Formula, Symmetry, Functional, Mean Au-site bond distance (CN = 12) [Å]
monoclinic Au3 Fe1, C2/m, DFT (PBEsol), 2.826
monoclinic Au7 In3, C2, DFT (PBE), 3.021